O<sub>ads</sub> on Rh/Ru(0001) capped with one monolayer of Pd
functional: PET-MAD (a learned potential)
O adatom adsorption energy (1/4 ML): -1.91 eV
differential E<sub>ad</sub> of O (θ from 1/4 to 1/2 ML): -1.19 eV
oxygen adsorption energy for the coverage step from 1/2 to 1 ML: 0.201 eV
ω<sub>⊥</sub> of adsorbed O at θ = 1/4 ML: 471 1/cm

atomic oxygen on a +5% strained Pd(111) surface
functional: PET-MAD (a learned potential)
O adatom adsorption energy (1/4 ML): -2.47 eV
differential E<sub>ad</sub> of O (θ from 1/4 to 1/2 ML): -1.94 eV
oxygen adsorption energy for the coverage step from 1/2 to 1 ML: -0.743 eV
ω<sub>⊥</sub> of adsorbed O at θ = 1/4 ML: 397 1/cm

oxygen on Sc(0001) at +2% strain
functional: the mean of r2SCAN and BEEF-vdW
O adatom adsorption energy (1/4 ML): -6.57 eV
differential E<sub>ad</sub> of O (θ from 1/4 to 1/2 ML): -6.51 eV
oxygen adsorption energy for the coverage step from 1/2 to 1 ML: -6.40 eV
work-function change Δφ at 1/4 monolayer: 0.04 eV
ω<sub>⊥</sub> of adsorbed O at θ = 1/4 ML: 258 1/cm
surface–subsurface layer swap energy with adsorbed O: 0.00 eV atom⁻¹

oxygen on a monolayer of Ru on Au(111)
functional: RPA (GPAW)
O adatom adsorption energy (1/4 ML): -3.75 eV
differential E<sub>ad</sub> of O (θ from 1/4 to 1/2 ML): -3.12 eV
oxygen adsorption energy for the coverage step from 1/2 to 1 ML: -2.55 eV

oxygen on a monolayer of Ni on Co(0001) at +4% strain
functional: PET-MAD (a learned potential)
O adatom adsorption energy (1/4 ML): -3.65 eV
differential E<sub>ad</sub> of O (θ from 1/4 to 1/2 ML): -2.82 eV
oxygen adsorption energy for the coverage step from 1/2 to 1 ML: -1.20 eV
ω<sub>⊥</sub> of adsorbed O at θ = 1/4 ML: 512 1/cm

atomic oxygen on a +1% strained Rh(111) surface
functional: the mean of r2SCAN and BEEF-vdW
O adatom adsorption energy (1/4 ML): -1.96 eV
differential E<sub>ad</sub> of O (θ from 1/4 to 1/2 ML): -1.61 eV
oxygen adsorption energy for the coverage step from 1/2 to 1 ML: -0.827 eV
work-function change Δφ at 1/4 monolayer: 0.55 eV
ω<sub>⊥</sub> of adsorbed O at θ = 1/4 ML: 454 1/cm
surface–subsurface layer swap energy with adsorbed O: 0.00 eV atom⁻¹

oxygen on the (0001) face of rhenium
functional: HSE06 (VASP, free layers: 2, layers: 4)
O adatom adsorption energy (1/4 ML): -3.62 eV
differential E<sub>ad</sub> of O (θ from 1/4 to 1/2 ML): -3.48 eV
oxygen adsorption energy for the coverage step from 1/2 to 1 ML: -2.94 eV
work-function change Δφ at 1/4 monolayer: 0.011 eV

oxygen on the (0001) face of yttrium
functional: r2SCAN (our DFT code, free layers: 2, k points: 12, layers: 4, vacuum ang: 18)
O adatom adsorption energy (1/4 ML): -6.63 eV
differential E<sub>ad</sub> of O (θ from 1/4 to 1/2 ML): -6.59 eV
oxygen adsorption energy for the coverage step from 1/2 to 1 ML: -6.58 eV
work-function change Δφ at 1/4 monolayer: 0.12 eV

oxygen on a monolayer of Ru on Re(0001) at +1.5% strain
functional: the mean of r2SCAN and BEEF-vdW
O adatom adsorption energy (1/4 ML): -3.01 eV
differential E<sub>ad</sub> of O (θ from 1/4 to 1/2 ML): -2.30 eV
oxygen adsorption energy for the coverage step from 1/2 to 1 ML: -1.84 eV
ω<sub>⊥</sub> of adsorbed O at θ = 1/4 ML: 459 1/cm
surface–subsurface layer swap energy with adsorbed O: -0.084 eV atom⁻¹

oxygen on Zr(0001) at -2% strain
functional: r2SCAN (VASP, four layers)
O adatom adsorption energy (1/4 ML): -6.19 eV
work-function change Δφ at 1/4 monolayer: -0.20 eV
ω<sub>⊥</sub> of adsorbed O at θ = 1/4 ML: 429 1/cm

atomic oxygen on a +2% strained W(110) surface
functional: r2SCAN (our DFT code, four layers)
O adatom adsorption energy (1/4 ML): -4.44 eV
differential E<sub>ad</sub> of O (θ from 1/4 to 1/2 ML): -4.40 eV
oxygen adsorption energy for the coverage step from 1/2 to 1 ML: -3.86 eV
ω<sub>⊥</sub> of adsorbed O at θ = 1/4 ML: 496 1/cm

O* on the Ru(0001)-supported Ni monolayer
functional: BEEF-vdW (Quantum ESPRESSO)
O adatom adsorption energy (1/4 ML): -2.47 eV
differential E<sub>ad</sub> of O (θ from 1/4 to 1/2 ML): -1.60 eV
oxygen adsorption energy for the coverage step from 1/2 to 1 ML: -0.501 eV
work-function change Δφ at 1/4 monolayer: 0.75 eV
ω<sub>⊥</sub> of adsorbed O at θ = 1/4 ML: 393 1/cm